First-principles data

formula  case  functional  remark  result
amorphous GeS2  one CO molecule, at one cell's lowest site, centred 2.98 Å from the nearest atom of the undisturbed glass, closest contact C to Ge 2.40 Å, at rest  r2SCAN+rVV10  a learned potential made the glass  highest harmonic vibrational wavenumber of the guest in the rigid glass 2120 cm-1; harmonic wavenumber ν̃ of the 2nd highest guest mode in a rigid glass matrix 290 cm-1; 3rd highest harmonic vibrational wavenumber of the guest in the rigid glass 230 cm-1; 4th largest harmonic wavenumber of the guest species with the host immobilized 120 cm-1; 5th largest harmonic wavenumber of the guest species with the host immobilized 90 cm-1; 6th largest harmonic wavenumber of the guest species with the host immobilized 80 cm-1
amorphous CaMgSi2O6  one Ar atom, at one cell's lowest site, centred 2.84 Å from the nearest atom of the undisturbed glass, closest contact Ar to O 2.93 Å, at rest  r2SCAN+rVV10  a learned potential made the glass  highest harmonic vibrational wavenumber of the guest in the rigid glass 130 cm-1; harmonic wavenumber ν̃ of the 2nd highest guest mode in a rigid glass matrix 70 cm-1; 3rd highest harmonic vibrational wavenumber of the guest in the rigid glass 60 cm-1
amorphous TiSi2O6  one NO molecule, at one cell's bottleneck, in a ring of 7 Si and 7 O atoms, centred 1.76 Å from the nearest atom of the undisturbed glass, closest contact N to O 2.48 Å, at the transition state  r2SCAN+rVV10  a learned potential made the glass; the search can miss sites where the gas takes an electron or reacts  highest harmonic vibrational wavenumber of the guest in the rigid glass 1930 cm-1; harmonic wavenumber ν̃ of the 2nd highest guest mode in a rigid glass matrix 260 cm-1; 3rd highest harmonic vibrational wavenumber of the guest in the rigid glass 240 cm-1; 4th largest harmonic wavenumber of the guest species with the host immobilized 220 cm-1; 5th largest harmonic wavenumber of the guest species with the host immobilized 190 cm-1
a-SiCN:H (21 at.% H, Si46N32C26H28)  one HCl molecule, at one cell's bottleneck, in a ring of 10 Si, 6 C and 4 N atoms, centred 1.77 Å from the nearest atom of the undisturbed glass, closest contact H to H 1.42 Å, at the transition state  r2SCAN+rVV10  the glass is a bond-switching model; for the intact gas, which may also react with the glass  highest harmonic vibrational wavenumber of the guest in the rigid glass 2420 cm-1; harmonic wavenumber ν̃ of the 2nd highest guest mode in a rigid glass matrix 480 cm-1; 3rd highest harmonic vibrational wavenumber of the guest in the rigid glass 450 cm-1; 4th largest harmonic wavenumber of the guest species with the host immobilized 240 cm-1; 5th largest harmonic wavenumber of the guest species with the host immobilized 110 cm-1
amorphous Si52N56H16 (a model of Si-rich SiN:H at 13 at.% H concentration)  one NH3 molecule, at one cell's bottleneck, centred 1.72 Å from the nearest atom of the undisturbed glass, closest contact N to Si 1.77 Å, at the transition state  r2SCAN+rVV10  the glass is a bond-switching model; bonds of the glass change; for the intact gas, which may also react with the glass; the gas reacts beyond the saddle; a lower path may be missing  highest harmonic vibrational wavenumber of the guest in the rigid glass 3510 cm-1; harmonic wavenumber ν̃ of the 2nd highest guest mode in a rigid glass matrix 3370 cm-1; 3rd highest harmonic vibrational wavenumber of the guest in the rigid glass 3270 cm-1; 4th largest harmonic wavenumber of the guest species with the host immobilized 1530 cm-1; 5th largest harmonic wavenumber of the guest species with the host immobilized 1480 cm-1; 6th largest harmonic wavenumber of the guest species with the host immobilized 1310 cm-1
amorphous phase of GeSe2  one Cl2 molecule, at one cell's lowest site, centred 2.97 Å from the nearest atom of the undisturbed glass, closest contact Cl to Se 2.90 Å, at rest  r2SCAN+rVV10  a learned potential made the glass; for the intact gas, which may also react with the glass  highest harmonic vibrational wavenumber of the guest in the rigid glass 340 cm-1; harmonic wavenumber ν̃ of the 2nd highest guest mode in a rigid glass matrix 160 cm-1; 3rd highest harmonic vibrational wavenumber of the guest in the rigid glass 140 cm-1; 4th largest harmonic wavenumber of the guest species with the host immobilized 90 cm-1; 5th largest harmonic wavenumber of the guest species with the host immobilized 80 cm-1; 6th largest harmonic wavenumber of the guest species with the host immobilized 70 cm-1
amorphous Si44O66 cell representing SiOₓ at x = 1.5  one N2 molecule, at one cell's bottleneck, in a ring of 8 Si and 6 O atoms, centred 2.07 Å from the nearest atom of the undisturbed glass, closest contact N to O 2.44 Å, at the transition state  r2SCAN+rVV10  the glass is a bond-switching model; the top is approximate, as no saddle converged  highest harmonic vibrational wavenumber of the guest in the rigid glass 2460 cm-1; harmonic wavenumber ν̃ of the 2nd highest guest mode in a rigid glass matrix 320 cm-1; 3rd highest harmonic vibrational wavenumber of the guest in the rigid glass 260 cm-1; 4th largest harmonic wavenumber of the guest species with the host immobilized 240 cm-1; 5th largest harmonic wavenumber of the guest species with the host immobilized 200 cm-1
porous organosilicate glass (SiCOH) with two methyl groups to three Si (modelled as Si27C18O45H54)  one NO molecule, at one cell's lowest site, centred 2.78 Å from the nearest atom of the undisturbed glass, closest contact O to H 2.70 Å, at rest  r2SCAN+rVV10  the glass is a bond-switching model; the search can miss sites where the gas takes an electron or reacts  highest harmonic vibrational wavenumber of the guest in the rigid glass 1970 cm-1; harmonic wavenumber ν̃ of the 2nd highest guest mode in a rigid glass matrix 140 cm-1; 3rd highest harmonic vibrational wavenumber of the guest in the rigid glass 90 cm-1; 4th largest harmonic wavenumber of the guest species with the host immobilized 80 cm-1; 5th largest harmonic wavenumber of the guest species with the host immobilized 60 cm-1
amorphous phase of MgAl2O4  one N2 molecule, at one cell's bottleneck, in a ring of 5 Al, 1 Mg and 6 O atoms, centred 1.71 Å from the nearest atom of the undisturbed glass, closest contact N to O 2.21 Å, at the transition state  r2SCAN+rVV10  a learned potential made the glass; bonds of the glass change; the gas is partly an ion, which semilocal DFT favours; a lower path may be missing  highest harmonic vibrational wavenumber of the guest in the rigid glass 2330 cm-1; harmonic wavenumber ν̃ of the 2nd highest guest mode in a rigid glass matrix 460 cm-1; 3rd highest harmonic vibrational wavenumber of the guest in the rigid glass 350 cm-1; 4th largest harmonic wavenumber of the guest species with the host immobilized 310 cm-1; 5th largest harmonic wavenumber of the guest species with the host immobilized 220 cm-1
OSG (SiCOH) with one methyl group per Si atom (modeled as Si22C22O33H66)  one Kr atom, at one cell's lowest site, centred 2.14 Å from the nearest atom of the undisturbed glass, closest contact Kr to H 2.91 Å, at rest  r2SCAN+rVV10  the glass is a bond-switching model  highest harmonic vibrational wavenumber of the guest in the rigid glass 50 cm-1; harmonic wavenumber ν̃ of the 2nd highest guest mode in a rigid glass matrix 50 cm-1; 3rd highest harmonic vibrational wavenumber of the guest in the rigid glass 20 cm-1
amorphous ZrSiO4  one Kr atom, at one cell's bottleneck, in a ring of 5 Zr, 4 Si and 9 O atoms, centred 1.84 Å from the nearest atom of the undisturbed glass, closest contact Kr to O 2.63 Å, at the transition state  r2SCAN+rVV10  a learned potential made the glass; bonds of the glass change  highest harmonic vibrational wavenumber of the guest in the rigid glass 200 cm-1; harmonic wavenumber ν̃ of the 2nd highest guest mode in a rigid glass matrix 100 cm-1
amorphous phase of As2Se3  one CO2 molecule, at one cell's bottleneck, in a ring of 9 As and 8 Se atoms, centred 2.72 Å from the nearest atom of the undisturbed glass, closest contact O to As 2.80 Å, at the transition state  r2SCAN+rVV10  a learned potential made the glass; a lower path may be missing  highest harmonic vibrational wavenumber of the guest in the rigid glass 2370 cm-1; harmonic wavenumber ν̃ of the 2nd highest guest mode in a rigid glass matrix 1330 cm-1; 3rd highest harmonic vibrational wavenumber of the guest in the rigid glass 550 cm-1; 4th largest harmonic wavenumber of the guest species with the host immobilized 510 cm-1; 5th largest harmonic wavenumber of the guest species with the host immobilized 190 cm-1; 6th largest harmonic wavenumber of the guest species with the host immobilized 160 cm-1
amorphous phase of Sc2O3  one He atom, at one cell's lowest site, centred 2.48 Å from the nearest atom of the undisturbed glass, closest contact He to Sc 2.49 Å, at rest  r2SCAN+rVV10  a learned potential made the glass  highest harmonic vibrational wavenumber of the guest in the rigid glass 370 cm-1; harmonic wavenumber ν̃ of the 2nd highest guest mode in a rigid glass matrix 310 cm-1; 3rd highest harmonic vibrational wavenumber of the guest in the rigid glass 120 cm-1
amorphous SiOₓ with x = 1.75 (modelled as Si40O70)  one NH3 molecule, at one cell's bottleneck, in a ring of 7 Si and 6 O atoms, centred 2.39 Å from the nearest atom of the undisturbed glass, closest contact H to O 2.02 Å, at the transition state  r2SCAN+rVV10  the glass is a bond-switching model  highest harmonic vibrational wavenumber of the guest in the rigid glass 3660 cm-1; harmonic wavenumber ν̃ of the 2nd highest guest mode in a rigid glass matrix 3580 cm-1; 3rd highest harmonic vibrational wavenumber of the guest in the rigid glass 3470 cm-1; 4th largest harmonic wavenumber of the guest species with the host immobilized 1660 cm-1; 5th largest harmonic wavenumber of the guest species with the host immobilized 1640 cm-1; 6th largest harmonic wavenumber of the guest species with the host immobilized 1160 cm-1